Simulation summary

amorphous InGaZnO4 of low density (5.53 g/cm³), O atom (neighbours Ga at 1.85 Å (which has 4 O), Zn at 2.04 Å (5 O), In at 2.10 Å (6 O); 3.09 Å from the defect) at an O vacancy holding one H (charge -1; as H on metal; the missing O was bonded to 2 In, 1 Ga and 1 Zn; nearest metals Zn at 1.6 Å, In at 2.0 Å, In at 2.7 Å, Ga at 3.3 Å and Zn at 3.4 Å)
functional: r2SCAN meta-GGA
remark: such values missed their lab check; a learned potential made the glass; metals trap two of the electrons, and in HSE06 such forms are almost never as stable as charge +1; includes a lasting rearrangement of the glass
oxygen-17 quadrupolar coupling C_Q: 3.97 MHz
EFG asymmetry parameter η: 0.55